Calculated properties

According to r2SCAN+rVV10, Si on the Hf sublattice at the 180° domain boundary on (010) in polar orthorhombic HfO₂ (Pca2_1, No. 29) (Pbca-type wall (tetragonal X2⁻ mode changes sign, polar layers in register), net charge 0, defect at fractional position (0, 0, 0) of the nonpolar parent, wall area 106 Å² per defect) has a shortest silicon bond at the most stable domain-wall position of 1.69 angstrom, a Bader partial charge of the silicon atom at its most favorable site at the domain wall of 3.27 e, a shortest bond distance around Si in the more stable domain of 1.69 angstrom and a QB(Si), lower-energy domain of 3.27 e.

At the r2SCAN+rVV10 level, Si in place of Zn at the 180° domain wall on (21-30) in wurtzite ZnO (an IDB* with a kink every 2½ cells, whose step moves those kinks, charge +2, one defect per 89 Å² of wall) shows a shortest silicon bond at the most stable domain-wall position of 1.65 angstrom, a Bader partial charge of the silicon atom at its most favorable site at the domain wall of 3.29 e, a shortest bond distance around Si in the more stable domain of 1.66 angstrom and a QB(Si), lower-energy domain of 3.29 e.

At the r2SCAN+rVV10 level, paired Si_Al and C_N substituents at the 180° DW on (213̄0) in wz-AlN (stepped IDB* (a kink each 2½ cells), propagating through movement of those kinks, net defect charge 0, defect coordinates (0.333, 0.667, 0) and (0.333, 0.667, -0.5) referred to the cell of the nonpolar parent phase, one defect in each 82 Å² of wall) shows a shortest silicon bond at the most stable domain-wall position of 1.78 angstrom, a Bader partial charge of the silicon atom at its most favorable site at the domain wall of 3.10 e, a shortest carbon bond at the most stable domain-wall position of 1.78 angstrom, a Bader partial charge of the carbon atom at its most favorable site at the domain wall of -3.06 e, a shortest bond distance around Si in the more stable domain of 1.79 angstrom and a QB(Si), lower-energy domain of 3.08 e.